BHCl on Rh(111) by rev-vdW-DF2 => smallest bond length between B of the adsorbate and Rh of the surface 2.11 Å, smallest bond length between Cl of the adsorbate and Rh of the surface 2.41 Å, intra-adsorbate B–H bond length 1.21 Å, intra-adsorbate B–Cl bond length 1.91 Å